DFT results

| crystal | symmetry | method | result |
|---|---|---|---|
| Ag3NbSe4 | P-43m | r2SCAN+rVV10 | closest Nb–Se contact distance 2.49 Å; closest Ag–Se contact distance 2.60 Å |
| ScCo2Si3 | C2/m | DFT-r2SCAN | closest Co–Si contact distance 2.20 Å; closest Sc–Si contact distance 2.76 Å; closest Sc–Co contact distance 2.81 Å |